Simulation summary

The reaction [C4H9O3P]H* + MoF6 → [C4H9O3P]MoF5* + HF at a full inhibitor layer of butylphosphonic acid (bound by BuPO3H2 → PC4H10O3* + ½ H2; 5.6 per nm²) on bare (100) face of TiN (1.78 nm² supercell, gas pressure 10 Pa) was studied in transition-state theory on optB88-vdW//r2SCAN+rVV10 (remark: not checked against measurements; from a constrained structure, not a true saddle; its electronic state is in doubt; the adsorbed precursor is ionized, so this holds only at about one per cell; the final products' energy is unknown; with estimated vibrations), where its lg(r_net / s⁻¹) per site, competing pathways excluded, T = 250 °C equals -32.6, its lg(r_net / s⁻¹) per site, competing pathways excluded, T = 400 °C equals -25.5 and its lg(r_net / s⁻¹) per site, competing pathways excluded, T = 550 °C equals -20.9. Within transition-state theory on optB88-vdW//r2SCAN+rVV10, the reaction [C4H12NSi]* + RuCpEt(CO)2 → [C4H12NSi]Ru(C5H5)Et(CO)* + CO (RuCpEt(CO)2 = dicarbonyl(cyclopentadienyl)(ethyl)ruthenium) at a full inhibitor layer of bis(dimethylamino)dimethylsilane (bound by SiMe2(NMe2)2 + H* → SiC4H12N* + C2H7N; 0.7 per nm²) on methylated amorphous SiO₂ as a model for SiOCH, with 2.8 Si–CH₃ nm⁻² and 1.4 OH nm⁻² (1.45 nm² supercell, gas pressure 10 Pa) (remark: not checked against measurements; from a constrained structure, not a true saddle; one patch of a glass that a learned potential made; the slab may have a lower form; with estimated vibrations) is found to have a lg(r_net / s⁻¹) per site, competing pathways excluded, T = 150 °C of -21.6, a lg(r_net / s⁻¹) per site, competing pathways excluded, T = 250 °C of -17.8 and a lg(r_net / s⁻¹) per site, competing pathways excluded, T = 350 °C of -15.2. The reaction [C2H3O2]* + Ru(cymene)(chd) → [C2H3O2]Ru(cymene)* + chd (Ru(cymene)(chd) = (1,3-cyclohexadiene)(p-cymene)ruthenium) at a full inhibitor layer of acetic acid (bound by AcOH + NH2* → C2H3O2* + NH3; 4.3 per nm²) on amorphous Si3N4 with 4.3 NH2 and 4.3 NH per nm² (1.16 nm² cell, gas at 10 Pa) was studied in transition-state theory on HSE06-D3(BJ)//r2SCAN+rVV10 (remark: not checked against measurements; from a constrained structure, not a true saddle; its edge-sharing tetrahedra may be unusually reactive; one patch of a glass that a learned potential made; the slab has a lower form; the true top may be higher; with estimated vibrations), where its lg(r_net / s⁻¹) per site, competing pathways excluded, T = 150 °C equals -33.0, its lg(r_net / s⁻¹) per site, competing pathways excluded, T = 250 °C equals -26.8 and its lg(r_net / s⁻¹) per site, competing pathways excluded, T = 350 °C equals -22.6. Within transition-state theory on rev-vdW-DF2//r2SCAN+rVV10, the reaction HfCl4 → HfCl3* + Cl* at a full inhibitor layer of p-toluidine (bound by toluidine → C7H8N* + ½ H2; 2.0 per nm²) on clean W(110) (1.48 nm² supercell, gas pressure 10 Pa) (remark: not checked against measurements; an unconfirmed saddle; the product can fall back, so it assumes a further step that takes 1 s; with estimated vibrations) is found to have a lg(r_net / s⁻¹) per site, competing pathways excluded, T = 150 °C of -7.9, a lg(r_net / s⁻¹) per site, competing pathways excluded, T = 250 °C of -9.0 and a lg(r_net / s⁻¹) per site, competing pathways excluded, T = 350 °C of -9.8. Within transition-state theory on r2SCAN+rVV10, the reaction HfCpCl3 → Hf(C5H5)Cl2* + Cl* (HfCpCl3 = trichloro(cyclopentadienyl)hafnium) at a full inhibitor layer of bis(dimethylamino)dimethylsilane (bound by SiMe2(NMe2)2 → SiC6H17N2* + ½ H2; 1.9 per nm²) on clean Ru(0001) (1.57 nm² supercell, gas pressure 10 Pa) (remark: not checked against measurements; from a constrained structure, not a true saddle; the inhibitors move aside, over an unknown barrier; the top may be a constrained point on the way into the layer; with estimated vibrations) is found to have a lg(r_net / s⁻¹) per site, competing pathways excluded, T = 150 °C of -7.1, a lg(r_net / s⁻¹) per site, competing pathways excluded, T = 250 °C of -6.0 and a lg(r_net / s⁻¹) per site, competing pathways excluded, T = 350 °C of -5.5. Within transition-state theory on HSE06-D3(BJ)//r2SCAN+rVV10, the reaction [C4H9S]* + Hf(NEtMe)4 → NEtMe* + [C4H9S]Hf(NEtMe)3 (Hf(NEtMe)4 = tetrakis(ethylmethylamido)hafnium) at a full inhibitor layer of butanethiol (bound by BuSH + OH* → C4H9S* + H2O; 3.3 per nm²), less one molecule per cell, on a-HfO₂ with an OH site density of 6.7 sites/nm² (1.19 nm² supercell, gas pressure 10 Pa) (remark: not checked against measurements; an unconfirmed saddle; one patch of a glass that a learned potential made; the separated products may be too high; with estimated vibrations) is found to have a lg(r_net / s⁻¹) per site, competing pathways excluded, T = 150 °C of -16.3, a lg(r_net / s⁻¹) per site, competing pathways excluded, T = 250 °C of -12.8 and a lg(r_net / s⁻¹) per site, competing pathways excluded, T = 350 °C of -10.5. The reaction MoCl5 → MoCl5* (between the inhibitors) at a full inhibitor layer of 1-octanethiol (bound by OctSH → C8H17S* + ½ H2; 5.9 per nm²), less one molecule per cell, on bare Mo(110) (1.54 nm² cell, gas at 10 Pa) was studied in transition-state theory on r2SCAN+rVV10 (remark: not checked against measurements; each molecule is taken to wait as the bound ion; from a constrained structure, not a true saddle; the adsorbed precursor is ionized, so this holds only at about one per cell; the inhibitors move aside, over an unknown barrier; the reference layer relaxed to a lower form; the top may be a constrained point on the way into the layer; with estimated vibrations), where its lg(r_net / s⁻¹) per site, competing pathways excluded, T = 250 °C equals 1.8, its lg(r_net / s⁻¹) per site, competing pathways excluded, T = 400 °C equals 2.0 and its lg(r_net / s⁻¹) per site, competing pathways excluded, T = 550 °C equals 1.5. Within transition-state theory on rev-vdW-DF2//r2SCAN+rVV10, the reaction Ru(EtCp)2 → Ru(EtCp)* + EtCp* (Ru(EtCp)2 = bis(ethylcyclopentadienyl)ruthenium) at a full inhibitor layer of trichloro(propyl)silane (bound by Si(nPr)Cl3 → SiC3H7Cl2* + Cl*; 2.0 per nm²), less one molecule per cell, on clean Cu(111) (1.48 nm² supercell, gas pressure 10 Pa) (remark: not checked against measurements; an unconfirmed saddle; the inhibitors move aside, over an unknown barrier; the product can fall back, so it assumes a further step that takes 1 s; with estimated vibrations) is found to have a lg(r_net / s⁻¹) per site, competing pathways excluded, T = 150 °C of -10.8, a lg(r_net / s⁻¹) per site, competing pathways excluded, T = 250 °C of -11.2 and a lg(r_net / s⁻¹) per site, competing pathways excluded, T = 350 °C of -11.4. Within transition-state theory on HSE06-D3(BJ)//r2SCAN+rVV10, the reaction [C4H10O3Si]H* + MoO2Cl2 → [C4H10O3Si]MoO2Cl* + HCl at a full inhibitor layer of butyltrihydroxysilane (bound by Si(nBu)(OH)3 + OH* → SiC4H11O3* + H2O; 3.6 per nm²), less one molecule per cell, on a-Al₂O₃ with an OH site density of 7.2 sites/nm² (1.11 nm² supercell, gas pressure 10 Pa) (remark: not checked against measurements; an unconfirmed saddle; one patch of a glass that a learned potential made; the reference layer relaxed to a lower form; the separated products may be too high; the slab has a lower form; with estimated vibrations) is found to have a lg(r_net / s⁻¹) per site, competing pathways excluded, T = 250 °C of -1.1, a lg(r_net / s⁻¹) per site, competing pathways excluded, T = 400 °C of -0.9 and a lg(r_net / s⁻¹) per site, competing pathways excluded, T = 550 °C of -0.7. Within transition-state theory on HSE06-D3(BJ)//r2SCAN+rVV10, the reaction O-H* + Si(nPr)(OMe)3 → O-Si(nPr)(OMe)2* + MeOH (Si(nPr)(OMe)3 = trimethoxy(propyl)silane) on hydroxylated m-ZrO₂(1̄11) with 4.5 bridging OH/nm² (1.33 nm² supercell, gas pressure 10 Pa) (remark: r2SCAN+rVV10 missed its lab check on sticking probabilities; includes a rearrangement of the surface) is found to have a lg(r_net / s⁻¹) per site, competing pathways excluded, T = 150 °C of 4.3, a lg(r_net / s⁻¹) per site, competing pathways excluded, T = 250 °C of 4.3, a lg(r_net / s⁻¹) per site, competing pathways excluded, T = 350 °C of 4.2 and a lg(r_net / s⁻¹) per site, competing pathways excluded, T = 450 °C of 4.2.